Computed values

formula, space group, functional, calculated electronic band gap [eV]
MgZn₂Mn₃O₈, P1, DFT-HSE06, 2.4